1. Rh2FeSb (space group I4/mmm, tetragonal): HISS net magnetization 0.9 μ_B/atom; vs expt.: Rh2FeSb (phase not stated): saturation moment per atom 0.7 μB (77 K, in 7 kOe)